{"compound": "P42/nmc tetragonal HfO2, Yb on 18.8% of cation sites, compensating O vacancies on 4.69% of O sites", "system": "cell and ions relaxed to zero stress, single Hf26Yb6O61 SQS cell", "method": "HSE06 hybrid DFT", "remark": "not checked against measurements; the tetragonal cell is distorted, and is tetragonal only on average; nearer to cubic than to tetragonal; 4f levels left out", "calculated band gap (counting any defect levels) [eV]": 5.91}
{"compound": "180° DW on (010) in o-Hf0.5Zr0.5O2 (Pca21)", "system": "with the tetragonal pattern reversed and the polar layers in register, which is locally Pbca, cations ordered in planes that alternate along c", "method": "HSE06 on r2SCAN+rVV10 geometries", "remark": "not checked against measurements", "calculated band gap (of a single domain, on the supercell's k-mesh) [eV]": 5.62, "calculated band gap (with the walls, on the supercell's k-mesh) [eV]": 5.58, "valence-band edge shift with respect to the single domain [eV]": -0.01, "ΔE_CBM (vs. single domain) [eV]": -0.06}
{"compound": "layered hexagonal (held flat) ZnO with Mg on 50% of the cation sites, with the dopants filling adjacent basal planes in turn", "system": "stress-free, Zn24Mg24O48 cell", "method": "DFT (PBEsol)", "remark": "the same calculation in HSE06 missed its lab check", "calculated band gap (counting any defect levels) [eV]": 1.90}
{"compound": "polar orthorhombic (Pca21) Hf0.5Zr0.5O2", "system": "(011) film, biaxial strain ε = +1%, one quasi-random cation arrangement in a Hf16Zr16O64 cell", "method": "HSE06 on r2SCAN+rVV10 geometries", "remark": "not checked against measurements", "calculated band gap [eV]": 5.69}
{"compound": "aluminum- and tantalum-doped TiO2 anatase (1 Al and 1 Ta in place of titanium in 8 formula units)", "system": "lowest-energy configuration in the search, zero-stress geometry, symmetry P-42m", "method": "DD-PBE0 on r2SCAN+rVV10 geometries", "remark": "not checked against measurements", "calculated band gap [eV]": 3.64}
{"compound": "tetragonal (P42/nmc) HfO2", "system": "clamped to the polar phase's (011) plane at -3% biaxial strain, in its own lowest orientation", "method": "HSE06 on r2SCAN+rVV10 geometries", "remark": "not checked against measurements; the tetragonal cell is distorted, and is tetragonal only on average", "calculated band gap [eV]": 6.33}
{"compound": "La,Ti-codoped m-Hf0.5Zr0.5O2 (P21/c), 6.25% La and 3.12% Ti per cation site, compensating V_O on 1.56% of O sites", "system": "cell and ions relaxed to zero stress, single Zr15Hf14La2TiO63 SQS cell", "method": "HSE06 hybrid DFT", "remark": "not checked against measurements", "calculated band gap (counting any defect levels) [eV]": 4.45}
{"compound": "alpha-PbO2-type polymorph of TiO2 with 1 indium and 1 vanadium co-substituted for titanium in every 8 formula units", "system": "lowest-energy configuration found, zero stress, space group P1", "method": "HSE06 on r2SCAN+rVV10 geometries", "remark": "not checked against measurements; the α-PbO2-type cell's phonons weren't tested", "calculated band gap [eV]": 3.64}